Within PW91, a freestanding sheet of Mo₄Se₇S (-1% biaxial strain in its plane) is found to have a mean electron mass of 0.95 electron masses.
Within PBEsol, tetragonal Mg₂ZrTiO₆ (magnesium zirconium titanium oxide) (P4/mmm) is found to have a mean electron mass of 0.27 electron masses.
Within r2SCAN, a freestanding sheet of ZnH₂O₂ is found to have a mean electron mass of 0.56 electron masses.
A freestanding sheet of BiSbTe₃ (-1.5% biaxial strain in its plane) was studied in PBE+D3(BJ), where its mean electron mass equals 0.10 electron masses.
Mo2S2SeTe (P3m1) (-2.4% biaxial strain in the (0001) plane) was studied in PBE+D3(BJ), where its mean electron mass equals 0.46 electron masses.
MgGeSb2 (Pna21) (-0.5% biaxial strain in the (001) plane) was studied in PBE, where its mean electron mass equals 0.05 electron masses.
Within LDA, GeSi11 (P-4m2) (+3.6% biaxial strain in the (001) plane, other dimensions held) (remark: doubtful: the gap is so narrow that the bands may be inverted) is found to have a mean electron mass of 0.27 electron masses.
hexagonal WSSe (P6̄m2) was studied in GFN1-xTB (tight binding), where its mean electron mass equals 0.58 electron masses.
Within PBE+D3(BJ), trigonal Al₄TeSeS₂ (P3m1) is found to have a mean electron mass of 0.63 electron masses.
Within PBE+D3(BJ), Sr2PbSnF8 (P4mm) (on the lattice of Ba2PbSnF8) is found to have a mean electron mass of 0.74 electron masses.
Pb2HfSnO6 (P4/mmm) (at 20 GPa) was studied in r2SCAN (remark: doubtful), where its mean electron mass equals 0.28 electron masses.
Within GFN1-xTB (tight binding), trigonal germanium carbide (P3m1) (-4.5% biaxial strain in the (0001) plane) is found to have a mean electron mass of 0.33 electron masses.